First-principles data

compound	space group	method	smallest iron–iron separation d_min [angstrom]	minimum iron–germanium bond distance d_min [angstrom]
Fe5Ge	No. 65	r²SCAN	2.48	2.52